| Compound | Symmetry | Method | m_e* [m_e] |
|---|---|---|---|
| ZrSnS4 | P-3m1 | DFT-LDA | 0.47 |